DFT results

r²SCAN+U+rVV10 gives TlPbTiBr6 [P1] a size of the spin moment per titanium atom with spin-orbit interaction included of 0.87 μB and a total spin magnetization with SOC of 1.00 μB per formula unit.
r²SCAN+rVV10 gives NpSr2NaTe4 [P2/m] a size of the spin moment per neptunium atom with spin-orbit interaction included of 3.72 μB.
r²SCAN predicts that AuPdTi2 [P4/mmm] has a size of the spin moment per titanium atom with spin-orbit interaction included of 0.73 μB.
r²SCAN+rVV10 gives ScSr2Sb2 [Ibam] a size of the spin moment per scandium atom with spin-orbit interaction included of 0.55 μB.
r²SCAN predicts that Pt2Pd3Fe3 [Pmmm] has a size of the spin moment per palladium atom with spin-orbit interaction included of 0.36 μB, a size of the spin moment per platinum atom with spin-orbit interaction included of 0.42 μB and a total spin magnetization with SOC of 11.63 μB per formula unit.
r²SCAN+rVV10 gives AmZnCsTe3 [Cmcm] a size of the spin moment per americium atom with spin-orbit interaction included of 6.00 μB.
r²SCAN+U predicts that Rb2NaUBr6 [P21/c] has a size of the spin moment per uranium atom with spin-orbit interaction included of 2.68 μB and a total spin magnetization with SOC of 2.90 μB per formula unit.
r²SCAN predicts that NpZnSr2O6 [C2/m] has a size of the spin moment per neptunium atom with spin-orbit interaction included of 0.94 μB.
r²SCAN+U gives Pu2F5 [Ibam] a size of the spin moment per plutonium atom with spin-orbit interaction included of 4.74 μB.
r²SCAN gives Tl2Sc2Gd2O [I4/mmm] a size of the spin moment per gadolinium atom with spin-orbit interaction included of 7.04 μB.
r²SCAN predicts that Ga6Cr2Hf3 [Pmmn] has a size of the spin moment per chromium atom with spin-orbit interaction included of 2.96 μB.
r²SCAN gives Ir2Ni3Fe2 [C2/m] a size of the spin moment per iron atom with spin-orbit interaction included of 3.06 μB, a size of the spin moment per nickel atom with spin-orbit interaction included of 0.80 μB, a size of the spin moment per iridium atom with spin-orbit interaction included of 0.24 μB and a total spin magnetization with SOC of 8.60 μB per formula unit.
r²SCAN+U gives FeAlTeO6 [P-31c] a size of the spin moment per iron atom with spin-orbit interaction included of 4.10 μB.
r²SCAN+U gives Ni4Bi3LaO12 [P1] a size of the spin moment per nickel atom with spin-orbit interaction included of 1.65 μB.
r²SCAN gives Zn4TaHf [F-43m] a size of the spin moment per hafnium atom with spin-orbit interaction included of 0.27 μB and a size of the spin moment per tantalum atom with spin-orbit interaction included of 0.61 μB.
r²SCAN gives IrRa2NaO6 [Fm-3m] a size of the spin moment per iridium atom with spin-orbit interaction included of 0.65 μB.
r²SCAN predicts that NpOSe [P4/nmm] has a size of the spin moment per neptunium atom with spin-orbit interaction included of 2.61 μB and a total spin magnetization with SOC of 2.88 μB per formula unit.
r²SCAN gives Ti2Sc2CSb2 [I4/mmm] a size of the spin moment per titanium atom with spin-orbit interaction included of 0.33 μB.
r²SCAN+rVV10 predicts that Rb4NpSe5 [I4] has a size of the spin moment per neptunium atom with spin-orbit interaction included of 2.21 μB and a total spin magnetization with SOC of 0.93 μB per formula unit.
r²SCAN gives Pt3Fe5 [Cmmm] a size of the spin moment per iron atom with spin-orbit interaction included of 3.16 μB, a size of the spin moment per platinum atom with spin-orbit interaction included of 0.40 μB and a total spin magnetization with SOC of 16.36 μB per formula unit.
r²SCAN gives K3Tl2CaO6 [C2/m] a size of the spin moment per oxygen atom with spin-orbit interaction included of 0.16 μB and a total spin magnetization with SOC of 1.00 μB per formula unit.
r²SCAN gives AuCoCaP [P4/nmm] a size of the spin moment per cobalt atom with spin-orbit interaction included of 0.65 μB.
r²SCAN+rVV10 predicts that U3Ba4S10 [I4/mmm] has a size of the spin moment per uranium atom with spin-orbit interaction included of 1.68 μB.
r²SCAN+rVV10 predicts that TcPbI6 [C2/m] has a size of the spin moment per technetium atom with spin-orbit interaction included of 2.25 μB.
r²SCAN predicts that FeTaGe [Pnma] has a size of the spin moment per iron atom with spin-orbit interaction included of 2.51 μB.
r²SCAN gives Au5Cu5Mn2 [C2/m] a size of the spin moment per manganese atom with spin-orbit interaction included of 4.16 μB.
r²SCAN gives Sc6CoSb2 [P-62m] a size of the spin moment per cobalt atom with spin-orbit interaction included of 1.08 μB and a total spin magnetization with SOC of 3.32 μB per formula unit.
r²SCAN gives AuCoMn2 [P4/mmm] a size of the spin moment per manganese atom with spin-orbit interaction included of 3.79 μB and a size of the spin moment per cobalt atom with spin-orbit interaction included of 1.70 μB.
r²SCAN+rVV10 predicts that Eu2I3Br [P3m1] has a size of the spin moment per europium atom with spin-orbit interaction included of 6.89 μB and a total spin magnetization with SOC of 13.96 μB per formula unit.
r²SCAN predicts that Pt8Cr2V [Immm] has a size of the spin moment per chromium atom with spin-orbit interaction included of 2.99 μB.
r²SCAN gives PuTaO4 [P2/c] a size of the spin moment per plutonium atom with spin-orbit interaction included of 4.23 μB.
r²SCAN+rVV10 gives NpOCl3 [P4_2/mnm] a size of the spin moment per neptunium atom with spin-orbit interaction included of 1.69 μB.